Compound; Space group; Case; Method; Density of states N(E) averaged over approximately EF ± 0.2 eV [states/eV per atom]
N2O2WY2; P-6m2; at 2.5 GPa; DFT-PBE; 0.348